Calculated properties

Crystal; System; Theory; Remark; Result
the aqueous cleavage of the Si-O bond of SiF3-OSi(OH)3 (a cluster model of SiO2) by H3PO4; 6 further explicit waters, etchant at 1 mol/L, associative path; ωB97M-V/C-PCM//B3LYP-D4; "this method missed its lab check; a lower path may exist"; "activation free energy at 25 °C (largest rise from the reactants or any earlier minimum) 53.9 kJ/mol; log₁₀(k_TST/s⁻¹) per bond (25 °C, [etchant] = 1 M) 3.3"
Si(OH)-Si bond at a vertex of a ten-atom silicon cage with H caps, as on Si(111), under aqueous H2O2/NH3 oxidation; 3 further explicit waters, etchant at 1 mol/L, its parts already together, an alternative to the lowest path found, multistep oxidation; LC-ωPBE-D3(BJ)/SMD//B3LYP-D4; this method missed its lab check; activation free energy at 25 °C (largest rise from the reactants or any earlier minimum) 93.3 kJ/mol
HF-mediated Sn–O bond scission in the SnO2 model cluster Sn(OH)F2-OSn(OH)3 in water; 3 further explicit waters, etchant at 1 mol/L, a path on which the metal first binds the new group; r2SCAN-D4/SMD//B3LYP-D4; "this method missed its lab check; the metal has fewer neighbors than in many solids, so may react far more easily than its film; the metal may hold too few waters; ωB97M-V's barriers on metals are below measured ones; forms with a further bridge, which can be much lower, were left out"; "activation free energy at 25 °C (largest rise from the reactants or any earlier minimum) 65.4 kJ/mol; log₁₀(k_TST/s⁻¹) per bond (25 °C, [etchant] = 1 M) 1.3"
aqueous oxidation of the Si-H bond of Si-H on the dimer of a nine-atom cage cut from Si(100) and capped with H (a cluster model of silicon) by peracetic acid with HF; 3 further explicit waters, etchant at 1 mol/L, its parts already together, an alternative to the lowest path found, multistep oxidation; r2SCAN-D4/SMD//B3LYP-D4; this method missed its lab check; activation free energy at 25 °C (largest rise from the reactants or any earlier minimum) 105.9 kJ/mol
Si-O scission by HF(aq) in SiF3-OSn(OH)3 (Sn silicate cluster); 3 further explicit waters, etchant at 1 mol/L, associative path; PBE0-D3(BJ)/SMD//B3LYP-D4; "this method missed its lab check; the metal has fewer neighbors than in many solids, so may react far more easily than its film; the metal may hold too few waters; forms with a further bridge, which can be much lower, were left out"; "activation free energy at 25 °C (largest rise from the reactants or any earlier minimum) 27.5 kJ/mol; log₁₀(k_TST/s⁻¹) per bond (25 °C, [etchant] = 1 M) 8.0"
the aqueous cleavage of the Si-O bond of Si(CH2OH)(OH)2-OSiH3 (a cluster model of a low-k film or a silane's monolayer) by HF; 3 further explicit waters, etchant at 1 mol/L, associative path; ωB97M-V/SMD//B3LYP-D4; this method missed its lab check; "activation free energy at 25 °C (largest rise from the reactants or any earlier minimum) 51.3 kJ/mol; log₁₀(k_TST/s⁻¹) per bond (25 °C, [etchant] = 1 M) 3.8; log_10 of the per-bond second-order Eyring rate constant (M⁻¹ s⁻¹) at 25 °C in the dilute limit 3.8"
neutral In–Sb bond hydrolysis in In(OH)2(H2O)–SbH2 (InSb cluster model) in water; 3 further explicit waters, in pure water, an alternative to the lowest path found, hydrolysis; PBE0-D3(BJ)/SMD//B3LYP-D4; "this method missed its lab check; rough, as a constrained structure stands in for a saddle; the metal has fewer neighbors than in many solids, so may react far more easily than its film; the metal may hold too few waters; ωB97M-V's barriers on metals are below measured ones"; activation free energy at 25 °C (largest rise from the reactants or any earlier minimum) 123.3 kJ/mol
the aqueous cleavage of the Si-O bond of SiF3-OSiH3 (a cluster model of SiO2) by HF2⁻; 2 further explicit waters, etchant at 1 mol/L, an alternative to the lowest path found, associative path; LC-ωPBE-D3(BJ)/SMD//B3LYP-D4; "this method missed its lab check; rough, as a constrained structure stands in for a saddle"; activation free energy at 25 °C (largest rise from the reactants or any earlier minimum) 31.4 kJ/mol